Within r²SCAN+U, Cr8O21 in P-1 is found to have a shortest Cr–O distance of 1.56 angstrom.

tetragonal In2GeTe4 in I-4, #82 was studied in r²SCAN+rVV10, where its shortest In–Te distance equals 2.81 angstrom and its shortest Ge–Te distance equals 2.91 angstrom.